Calculated properties

DFT-r2SCAN gives Co diffusion along the coincidence interface of Cu(111) with Ta-terminated trigonal Ta2N(0001) (matched at 13:9 surface cells, rotated by 13.9°, Ta2N strained by -1.2% and -1.2%) (remark: this method missed its lab check; an idealized interface) an activation energy including any defect formation (along [-101]) of 1.61 eV, an activation energy including any defect formation (along [1-21]) of 1.61 eV, an activation energy in the easiest direction minus the bulk's of -0.38 eV and an activation energy in the easiest direction minus the bulk's, plus the segregation energy of -0.66 eV.
HSE06 on r2SCAN+rVV10 geometries gives 2H-MoS2 (P63/mmc) with I on 6.25% of the S sites (2.3×10²¹ cm⁻³) (bulk layered crystal, periodic array of neutral dopants, at the undoped r2SCAN+rVV10 lattice, no spin-orbit coupling) (remark: not checked against measurements; the conduction band edge is ill-defined) a shift on doping of the lowest level into which the conduction band edge splits of -0.658 eV, a spectral weight of the lowest level into which the conduction band edge splits of 24 %, a shift on doping of the second-lowest level into which the conduction band edge splits of -0.174 eV and a spectral weight of the second-lowest level into which the conduction band edge splits of 53 %.
HSE06 on r2SCAN geometries gives an In atom (with a share of the trapped electrons; neighbours O at 2.11, 2.12 and 2.15 Å; nearest metal In at 2.75 Å; 1.8 Å from the defect) at an O vacancy (charge 0; the missing O was bonded to 4 In; nearest metals In at 1.8 Å, In at 2.1 Å, In at 2.3 Å, In at 2.7 Å and Ga at 3.7 Å) in amorphous In-Ga oxide (In:Ga = 2:1) (remark: such values missed their lab check, which had only other elements; a learned potential made the glass) a quadrupole coupling C_Q of ¹¹⁵In of 225 MHz and a field-gradient asymmetry η of 0.39.
DFT-HSE06 gives interstitial-type O defect near the boundary of non-crystalline HfO2 on non-crystalline In2O3 (d = 6.9 Å from interface 1 into a-In2O3, bonding: 2 O (q = +2), 4 In (q = -2)) (remark: one site in one model; its depth differs with its charge) a net spin moment (charge state +1) of 1 μB, a length of the O atom's shortest bond, to O (charge state +1) of 1.298 Å, an intrinsic atomic orbital (IAO) charge of the O atom (charge state +1) of -0.12 e and a largest Hirshfeld spin of one atom, on O (charge state +1) of 0.60 μB.
harmonic transition-state theory on rev-vdW-DF2 predicts that the reaction cyclo[CH(Si)CHCHCHCH]* → (Cp)* + Si* on Si-terminated Mo5Si3(110) (remark: this method missed its lab check on barriers) has a log10 of the forward rate constant in s⁻¹ (200 °C) of 4.0, a log10 of the forward rate constant in s⁻¹ (300 °C) of 5.6, a log10 of the forward rate constant in s⁻¹ (400 °C) of 6.8 and a log10 of the backward rate constant in s⁻¹ (300 °C, per site at unit coverages) of 9.2.
DFT-HSE06 predicts that a Si vacancy near the interface of pseudomorphic Si on Si0.75Ge0.25(001) (7.6 Å into the Si0.75Ge0.25 from interface 1, at a site bonded to 1 Ge + 3 Si) (remark: one site in one model; one charge is only metastable; this method missed its lab check) has a transition level above valence band of Si0.75Ge0.25 (+2/+1) of -0.12 eV, a transition level below conduction band of Si0.75Ge0.25 (+2/+1) of 1.13 eV, a transition level above valence band of Si (+2/+1) of 0.04 eV and a transition level below conduction band of Si (+2/+1) of 0.94 eV.
B3LYP-D4/C-PCM with no outer waters predicts that [In(C3H4N2)2(OH)(H2O)3]2+ in water (octahedral, singlet, ligand bound by 2 ring N, protonated at ring N ×2; ligand, in any protonation state: pyrazole) has a O-H bond length of the most positive H of 0.973 Å, a zero-point energy of 610.7 kJ/mol and a coordination number of In of 6.
DFT-HSE06 predicts that a near-interface arsenic vacancy in the HfO2/Ga-terminated GaAs(001) stack (1.8 Å from interface 1 toward the GaAs bulk, top cation-terminated (001) GaAs/HfO2 boundary, bonds to 4 Ga) (remark: one site in one model; shallow levels aren't counted; the defect moves or rebonds away from this site) has a stable charge with the Fermi level at the VBM of GaAs of 3 e and a stable charge with the Fermi level at the CBM of GaAs of -3 e.
RPBE//rev-vdW-DF2 predicts that atomic Si adsorbed on Ru/Si-terminated CsCl-type RuSi(110) precovered with 6.2 C per nm² (0.97 nm² cell) (remark: the same calculation in rev-vdW-DF2 missed its lab check on clean surfaces; the surface itself rearranges; may include a further rebuilding of the surface) has a formation energy (against SiH4(g) and H2(g)) of 0.40 eV and a change in adsorption energy from the clean surface (positive if weaker) of 0.13 eV.
r2SCAN+rVV10//rev-vdW-DF2 predicts that HCOOH(a) → HCOO(a) + H(a) on the Mo(110) surface with a preadsorbed iodine density of 5.3 atoms/nm² (1.12 nm² surface supercell) (remark: not checked against measurements) has a reaction energy (each species adsorbed separately) of -1.13 eV.
HSE06 ΔSCF on r2SCAN+rVV10 geometries gives a C atom (in C10H14IrO4; bonded to 3 H and C; one of 4 alike) of the adsorbed product of the step O-H* + Ir(acac)3 → O-Ir(acac)2* + Hacac on hydroxylated monoclinic HfO2 (-111) facet with 2.3 terminal OH and 2.3 μ-OH groups per nm² (at a coverage of 0.76/nm²) (remark: not checked against measurements; the product may have lower forms) a core-level C 1s binding-energy shift (relative to C bonded to 3 H and C in gaseous Ir(acac)3) of -0.16 eV.
r2SCAN ΔSCF on HSE06 geometries gives a Ga atom (bonded to 3 O at 1.81 to 1.91 Å and 1 Ga at 2.44 Å; 2.2 Å from the defect's centre; 6.6 Å into the amorphous InGa3Zn2O8 from the other interface) at an O vacancy with added 2 H (charge +2; 5.9 Å into the amorphous InGa3Zn2O8 from the interface) in a stack of amorphous InGa3Zn2O8 capped with amorphous HfO2 (remark: atoms' shifts narrowly missed their lab check; one small model of the interface; includes a wider rearrangement of the stack; atoms move off their sites; the passivant doesn't stay bonded at the defect) a core-level Ga 2p binding-energy shift (relative to the same atom without the defect) of -0.24 eV.
DFT-HSE06 predicts that Si on Al's site next to Zr on Al's site in alpha-Al2O3 (R-3c) (charge +1, spin 1/2, about C1 symmetry, nucleus: Al with 6 O at 1.84 to 1.98 Å, 3.57 Å from the atom with the most spin) (remark: this charge is never the stable one) has a net spin on the atom (in its Voronoi cell) of 0.002 electrons, a net s spin on the atom (in its PAW sphere) of 0.001 electrons and a net p spin on the atom (in its PAW sphere) of 0.001 electrons.
r2SCAN with half a core hole predicts that an O atom (neighbours Ga at 1.82 Å (which has 4 O), Zn at 1.99 Å (4 O), In at 2.09 Å (5 O); 2.85 Å from the defect) at an O vacancy (charge +2; the missing O was bonded to 2 In and 1 Ga; nearest metals In at 2.2 Å, Ga at 2.9 Å, Zn at 3.2 Å, In at 3.4 Å and Ga at 3.8 Å) in amorphous In-Ga-Zn oxide (In:Ga:Zn = 2:1:1) (1 eV broadening, energy scale calibrated to ZnO's measured peak) (remark: not checked against measurements; a learned potential made the glass) has a peak cross-section of the O K-edge absorption (1st of 3 peaks) of 1.14 Mb, a peak cross-section of the O K-edge absorption (2nd of 3 peaks) of 1.10 Mb and a peak cross-section of the O K-edge absorption (3rd of 3 peaks) of 0.58 Mb.
HSE06 ΔSCF gives an N atom (bonded to 3 Ga at 1.86 to 1.91 Å; 2.9 Å from the defect's centre; 1.0 Å into the GaN from the interface at the N face (000-1) of GaN) at an N vacancy (charge -1; 3.3 Å into the GaN from the interface at the N face (000-1) of GaN) in a stack of Si3N4/GaN system (polar GaN orientations) (remark: atoms' shifts narrowly missed their lab check; one small model of the interface) a core-level N 1s binding-energy shift (relative to the mean line inside the GaN without the defect) of -1.40 eV.
a collision-limit estimate on CCSD(T)//PBE0-D3(BJ) gives the gas-phase reaction AlH2Me → AlHMe + H (remark: not checked against measurements) a log10 of an upper bound on the high-pressure rate constant in s⁻¹ (200 °C) of -22.7, a log10 of an upper bound on the high-pressure rate constant in s⁻¹ (300 °C) of -15.8 and a log10 of an upper bound on the high-pressure rate constant in s⁻¹ (400 °C) of -11.0.
r2SCAN with HSE06 band edges predicts that Rh on Zr's site in HfZrO4 (P21) (an ordered alloy) (remark: less sure for a partly filled d or f shell; the host's gap may be too narrow) has a transition level above valence band (-1/-2) of 3.60 eV, a transition level below conduction band (-1/-2) of 2.11 eV, a transition level above valence band (-2/-3) of 4.01 eV and a transition level below conduction band (-2/-3) of 1.70 eV.
r2SCAN ΔSCF on r2SCAN+rVV10 geometries gives a surface Zn atom (bonded to 4 O, and to F of the adsorbate; 1.0 Å below the adsorbate-free surface's top heavy atom) beside reacted NF3 (split into NO (with O from the slab, on O) and 3 × F (on Zn)) on hydroxylated (0001) surface of wurtzite ZnO with 5.6 bridging OH groups per nm² (at a coverage of 0.92/nm²) (remark: its lab check passed, but had no case like this; the slab has an unscreened polarization field; the slab's own field lowers the top's lines by roughly 0.2 eV against the substrate's; its calibration, in a metal, may not carry over; other products may be lower) a core-level Zn 2p3/2 binding energy (from the vacuum level of the adsorbate-free surface, calibrated to one measured line) of 1024.09 eV.
LC-ωPBE-D3(BJ)/SMD//B3LYP-D4 predicts that water-induced Ga–As bond scission in aqueous Ga(OH)2(H2O)-AsH2 (a molecular model of GaAs) (model with 3 extra explicit waters, bond hydrolysis in pure water) (remark: this method missed its lab check; in ωB97M-V/SMD it lies below a neighboring minimum, so is no barrier from that side; includes the metal's uptake of water; the metal may hold too few waters) has a Gibbs energy of the second transition state relative to the separated reactants (Ga-As breaks, 25 °C) of 20.1 kJ/mol.
DFT-HSE06 gives S replacing a dangling-bond N atom whose back-bonds go to two Al and one Ga, near an interface of SiO2 on polar Al0.25Ga0.75N (SiO2/Al0.25Ga0.75N interface 2, nitrogen-polar (000-1) orientation of the Al0.25Ga0.75N, 1.0 Å into the Al0.25Ga0.75N) (remark: one site in one model; the defect moves or rebonds away from this site; this method missed its lab check) a transition level above valence band of Al0.25Ga0.75N (+2/+1) of 0.00 eV.
rev-vdW-DF2//r2SCAN+rVV10 gives the reaction Al(NMe2)2* + F* + Ga(NMe2)3(g) → Al(NMe2)3* + GaF(NMe2)2(g) at a top Al atom (originally bonded to 5 F) on α-AlF3 (11-20) surface (surface unit cell of 1.39 nm²) (remark: not checked against measurements; a state may be metastable) a reaction energy of the ligand's uptake of 1.44 eV.
r2SCAN+rVV10//rev-vdW-DF2 predicts that the surface reaction Rh(CH2CHCH2)3_ads → Rh(CH2CHCH2)2(CH2CHCH)_ads + H_ads on Rh(111) with 7.6 × 10¹⁴ cm⁻² of preadsorbed CO (1.57 nm² surface supercell) (remark: the same calculation in rev-vdW-DF2 missed its lab check on clean surfaces' barriers; the slab's lower magnetic state isn't used; the clean surface's value is doubtful) has an energy of the transition state less that on the clean surface, both relative to the gas of -0.95 eV.
r2SCAN+rVV10 with spin–orbit coupling predicts that an adatom of In on free-standing monolayer PdSe2 (pentagonal) (remark: such values missed their lab check) has a transition level above valence band (+1/0) of 0.79 eV, a transition level below conduction band (+1/0) of 0.82 eV, a transition level relative to the vacuum level (+1/0) of -4.82 eV, a transition level above valence band (0/-1) of 1.38 eV, a transition level below conduction band (0/-1) of 0.22 eV and a transition level relative to the vacuum level (0/-1) of -4.22 eV.
optB88-vdW//rev-vdW-DF2 predicts that SiHI2 on N(CH3)2-covered C54 TiSi2(111) (Si-terminated, initially 3.7 N(CH3)2/nm²) (1.36 nm² surface supercell) (remark: the same calculation in rev-vdW-DF2 missed its lab check on clean surfaces; the layer rearranges into a higher form than its reference, and a lower one may exist) has a formation energy (against HI(g), SiH4(g) and H2(g)) of -1.95 eV and a change in adsorption energy from the clean surface (positive if weaker) of 0.54 eV.